DFT results

We ran r²SCAN on BaSrInSn intermetallic (#38) and found that its 5s-projected electron count per Sn site in the occupied bands is 1.6, its centre of gravity of the occupied Sn 5s states with respect to the Fermi energy is -6.80 eV, its 5p-projected electron count per Sn site in the occupied bands is 3.7 and its centre of gravity of the occupied Sn 5p states with respect to the Fermi energy is -1.40 eV. When AgSn intermetallic (#11) is calculated with r²SCAN, the density of states at the Fermi energy including spin-orbit interaction is 0.36 per eV per atom. When Pt2CrSe6 (C2/m) is calculated with HSE06, the calculated band-gap energy is 0.0 eV. When C6GdN9 (#63) is calculated with r2SCAN shifted to the HSE06 gap, the refractive index n along [100] at λ = 589 nm is 2.24, the refractive index n along [010] at λ = 589 nm is 1.59 and the c-axis refractive index at 589 nm is 1.63. When GdPd2Ge2 (I4/mmm) is calculated with r²SCAN, the second-order elastic constant C11 is 175 GPa, the second-order elastic constant C12 is 69.7 GPa, the second-order elastic constant C13 is 107 GPa, the second-order elastic constant C33 is 188 GPa, the second-order elastic constant C44 is 49.0 GPa and the second-order elastic constant C66 is 29.0 GPa. We ran r2SCAN+rVV10 on Ca2LaInN (P4/mmm) and found that its magnetic polarization J is 0.057 T and its Fermi-level spin polarization is -47 %. We ran r2SCAN+rVV10 on C3HF6KO4S2 (#15) and found that its electric field gradient (EFG) V_zz at potassium nuclei is -2.18 ×10²¹ V/m², its η of the EFG at K is 0.58, its magnitude of C_Q(K) is 3.17 MHz, its highest K NQR frequency is 1.67 MHz, its electric field gradient (EFG) V_zz at hydrogen nuclei is 2.90 ×10²¹ V/m² and its η of the EFG at H is 0.16. When CrCo5Al6 intermetallic (#65) is calculated with r²SCAN, the second-order elastic constant C11 is 336 GPa, the second-order elastic constant C12 is 25.9 GPa, the second-order elastic constant C13 is 109 GPa, the second-order elastic constant C22 is 332 GPa, the second-order elastic constant C23 is 102 GPa and the second-order elastic constant C33 is 300 GPa. We ran r2SCAN+rVV10 on barium tantalum selenide (BaTaSe3) (#194) and found that its compression modulus is 53 GPa. We ran r2SCAN+rVV10 on C4H4ClCuN2S (P-1) and found that its distance between the nearest nitrogen and hydrogen atoms is 1.04 Å, its distance between the nearest carbon and hydrogen atoms is 1.08 Å, its distance between the nearest carbon and nitrogen atoms is 1.34 Å, its distance between the nearest carbon and sulfur atoms is 1.70 Å, its distance between the nearest copper and nitrogen atoms is 1.97 Å and its distance between the nearest hydrogen and chlorine atoms is 2.05 Å. When sanguite (potassium copper trichloride) is calculated with r2SCAN+rVV10, the VB1–VB2 splitting in the spin channel of the VBM is 0.00 eV. We ran r2SCAN with spin–orbit coupling on Co2VIn intermetallic (#123) and found that its μ₀M_spin is 0.06 T. When Ti5Pd4P4 (I4/m) is calculated with r²SCAN, the average volume per atom is 14 Å³/atom. We ran r²SCAN on Tb2MgGe2 (P4/mbm) and found that its Ge–Ge nearest-neighbor distance is 2.51 Å, its distance between the nearest magnesium and germanium atoms is 2.89 Å and its distance between the nearest terbium and germanium atoms is 2.95 Å. When Y3RuRh2 intermetallic (#123) is calculated with r²SCAN, the imaginary part of the dielectric constant due to interband transitions at 3 eV is 9.5 and the imaginary part of the dielectric constant due to interband transitions at 5 eV is 9.6. When BaSr2In4 intermetallic (#71) is calculated with r²SCAN, the ΔE_f is -0.6 eV atom⁻¹. We ran r²SCAN on YCu2Se3 (C2/m) and found that its imaginary part of the dielectric constant due to interband transitions at 0.5 eV is 22, its imaginary part of the dielectric constant due to interband transitions at 0.75 eV is 7.9, its imaginary part of the dielectric constant due to interband transitions at 1 eV is 3.1, its imaginary part of the dielectric constant due to interband transitions at 1.25 eV is 2.7, its imaginary part of the dielectric constant due to interband transitions at 1.5 eV is 2.3 and its imaginary part of the dielectric constant due to interband transitions at 2 eV is 1.3. We ran r²SCAN on Sc5GeO5 (C2/m) and found that its free-carrier plasma frequency is 2.53 eV, its root-mean-square Fermi velocity is 4.17 ×10⁵ m/s, its figure of merit ρ_0λ is 33.6 ×10⁻¹⁶ Ω m², its minimum unscreened plasma frequency is 1.55 eV, its largest intraband plasma frequency is 3.68 eV and its resistivity–mean free path product along the best axis is 16.9 ×10⁻¹⁶ Ω m². When yttrium bromide (YBr4) (#12) is calculated with r2SCAN+rVV10 shifted to the HSE06 gap, the principal index of refraction at λ = 589 nm with vibration direction 36° from c is 1.73, the refractive index n along [010] at λ = 589 nm is 1.74 and the refractive index n at 27° from [100] (λ = 589 nm) is 1.90. We ran r²SCAN on Cr2PdAu6 intermetallic (#12) and found that its 3d-projected electron count per Cr site in the occupied bands is 5.0, its centre of gravity of the occupied Cr 3d states with respect to the Fermi energy is -1.52 eV, its 4d-projected electron count per Pd site in the occupied bands is 9.4, its centre of gravity of the occupied Pd 4d states with respect to the Fermi energy is -2.62 eV, its 5d-projected electron count per Au site in the occupied bands is 9.7 and its centre of gravity of the occupied Au 5d states with respect to the Fermi energy is -4.54 eV. We ran r2SCAN+rVV10 on C9H11NO5S (#4) and found that its m_e* along a is 2.9 m_0 and its electron effective mass along b is 8.6 m_0. When C12H11N3OS (#2) is calculated with r2SCAN+rVV10, the magnitude of C_Q(S) is 27.2 MHz and the highest S NQR frequency is 14.3 MHz. When titanium tin carbide (Ti3SnC) (#63) is calculated with r²SCAN (remark: metallic, and in good metals electrons carry most of the heat), the Pugh's ductility index (B/G) is 1.62, the longitudinal sound velocity v_L is 6.57 km/s, the shear sound velocity is 3.83 km/s, the average sound velocity is 4.25 km/s, the Debye temperature T_D is 508 K and the amorphous limit of the lattice thermal conductivity is 1.3 W m-1 K-1. When SrInAlTe4 (P4/nbm) is calculated with r2SCAN+rVV10, the electric field gradient (EFG) V_zz at strontium nuclei is 2.23 ×10²¹ V/m², the η of the EFG at Sr is 0.00, the magnitude of C_Q(Sr) is 16.5 MHz, the highest Sr NQR frequency is 2.74 MHz, the electric field gradient (EFG) V_zz at indium nuclei is -3.42 ×10²¹ V/m² and the η of the EFG at In is 0.00.